Calculated properties

Compound & Space group & experiment & Functional & Remark & Result \\
\hline
Nb$_4$S$_8$Sm & P6$_3$/mmc & - & DFT-r2SCAN & - & density 4.69 g/cm³; E$_{hull}$ (compound itself excluded from the hull) -16 meV per atom; electronic DOS g(E$_F$) 0.29 per eV per atom \\
rhombohedral O$_3$V$_2$ (01$\bar{1}$2) surface & - & - & DFT-r2SCAN & on (01−12), next to O and V & r2SCAN energy of H$_2$ fragments coadsorbed on neighboring sites 0.31 eV \\
T2-Al$_2$C$_2$Mg & - & - & r2SCAN+rVV10 & - & density 2.99 g/cm³; E$_{hull}$ (compound itself excluded from the hull) -40 meV per atom; atomization energy per atom 5.14 eV/atom \\
Al2O3 & Pna21 & Al2O3 (sapphire, R-3c): bulk modulus 252 GPa (298 K) & DFT-r2SCAN & - & bulk modulus K 223 GPa \\